First-principles data

When Li3LaN2 (Ia-3, no. 206) is calculated with DFT-r2SCAN, the density is 3.93 g/cm³, the energy relative to competing phases is 1 meV per atom and the atomisation energy per atom is 3.85 eV/atom. When Rb2Fe2SnSi5O16 (P1, no. 1) is calculated with r²SCAN+U, the shear modulus is 19 GPa and the Young's modulus (Y) is 52 GPa. When MgBeSe2 (Pna21) is calculated with DFT-r2SCAN, the heat of formation is -1.17 eV/atom. We ran the study of a defect (r²SCAN+rVV10, against HSE06's band edges, with one trapped carrier's self-interaction removed) on nitrogen replacing oxygen in Ge2B2O5 (C2/c, no. 15) and found that its E_f(defect) at E_F = (E_V + E_C)/2 for the most favorable chemical potentials is 1.30 eV. We ran DFT-r2SCAN on Mg2CoGa2 (I4/mmm, no. 139) and found that its maximum local magnetic moment is 1.06 μ_B, its saturation magnetic polarisation J_s is 0.15 T, its Fermi-level spin polarization magnitude is 2 % and its energetic preference for ferromagnetism over the lowest-lying alternative ordering is 15 meV per magnetic atom. We ran DFT-PBEsol on CsHf4O7N (C2/c) and found that its shear modulus is 23 GPa and its Young's modulus (Y) is 61 GPa. When Na2HgSn2F12(01-15) (R-3, no. 148) is calculated with r²SCAN+rVV10, the surface formation energy is 0.47 J/m2. We ran DD-r²SCANH with spin-orbit coupling on Rb5AuSe2 (I4/mcm, no. 140) and found that its DD-r²SCANH E_g(min. direct) − E_g(fundamental) is 0.00 eV. When La4In2O4Te3 (I4/mmm, no. 139) is calculated with DFT-r2SCAN, the atomic volume is 25.1 Å³ per atom. When Ga3Al5O12 (R3, no. 146) is calculated with DFT-r2SCAN, the compression modulus is 247 GPa. When BaSr4Zn2HfN6 (P4/nmm) is calculated with DFT-PBEsol, the calculated electronic band gap is 0.78 eV. When Zr6Al4N3 (Cmcm) is calculated with DFT (LDA), the shear modulus is 94 GPa and the Young's modulus (Y) is 236 GPa. We ran DFT-HSE06 on Y2ZrO4F2 (P-3m1, no. 164) and found that its calculated electronic band gap is 5.80 eV. We ran DFT-r2SCAN on Y5Al3C4 (P4/mbm) and found that its heat of formation is -0.52 eV/atom. When Ni5Ga2C (Cmmm, no. 65) is calculated with DFT-r2SCAN, the density is 8.49 g/cm³, the energy relative to competing phases is 118 meV per atom, the atomisation energy per atom is 4.71 eV/atom and the density of states at the Fermi level is 0.60 per eV per atom. We ran RPBE on Ni5Au4Ga6(001) (I4/mmm, no. 139) and found that its COOH adsorption energy (RPBE) is 0.17 eV, its HCOO adsorption energy (RPBE) is -0.12 eV and its E_ads(COOH) − E_ads(HCOO) (RPBE) is 0.29 eV. We ran r²SCAN with independent particles and HSE06's gap, at long wavelengths on CaAl2ThO6 (Pmn21, no. 31) (gap: HSE06, wavelength: 193, thickness: 500) and found that its zero-frequency IPA refractive index n(0) is 1.92 and its zero-frequency birefringence at the independent-particle level is 0.007. When InTh2N3 (P3m1, no. 156) is calculated with DFT-r2SCAN, the atomic volume is 19.9 Å³ per atom. When BaRu2Ga9 (P6/mmm, no. 191) is calculated with DFT-r2SCAN, the density is 7.06 g/cm³, the energy relative to competing phases is 65 meV per atom, the atomisation energy per atom is 3.74 eV/atom and the density of states at the Fermi level is 0.34 per eV per atom. We ran DFT-r2SCAN on CaAuSb (F-43m) and found that its heat of formation is -0.92 eV/atom. We ran DFT-r2SCAN on ZrWC2 (R-3m) and found that its compression modulus is 306 GPa. We ran DFT-r2SCAN on Zr3In(111) (Pm-3m, no. 221) and found that its surface formation energy is 1.66 J/m2. When the (115) surface of Ti4WGe5Sb5 (Fmmm) is calculated with DFT-r2SCAN, the work function Φ is 4.04 eV. When GeSi (P-6m2, no. 187) is calculated with r²SCAN+rVV10, the heat of formation is 0.03 eV/atom. We ran DFT-HSE06 on Ba2Be2O3Te (R32, no. 155) and found that its atomic volume is 21.2 Å³ per atom. When the (001) surface of Hf2HTe (P4/nmm) (slab: large) is calculated with BEEF-vdW, on RPBE's structures, the E_ads(H) from BEEF-vdW is -0.40 eV, the E_ads(S) from BEEF-vdW is 1.05 eV and the difference in adsorption energies ΔE_ads(H) − ΔE_ads(S) at the BEEF-vdW level is -1.44 eV. We ran DFT-r2SCAN on La2CuTe (R-3m, no. 166) (remark: the magnetic order is undecided) and found that its maximum local magnetic moment is 0.16 μ_B, its saturation magnetic polarisation J_s is 0.00 T, its Fermi-level spin polarization magnitude is 0.00 % and its energetic preference for ferromagnetism over the lowest-lying alternative ordering is -1 meV per magnetic atom. We ran DFT-r2SCAN on NaRuO3 (Pnma, no. 62) and found that its magnetic moment per atom is 0.00 μB per atom. When Ce2HfO5 (Pnma, no. 62) is calculated with DFT-HSE06, the calculated electronic band gap is 3.10 eV. We ran DFT-HSE06 on Na3Li8CuAl12O24 (P-3m1) and found that its magnetic moment per atom is 0.00 μB per atom. When Mo2Sn30Ge15Si15Sb2 (P1) is calculated with DFT-r2SCAN, the heat of formation is 0.19 eV/atom. When Ba6Ga2TeO12 (Fmmm, no. 69) is calculated with DFT-HSE06, the calculated electronic band gap is 3.93 eV.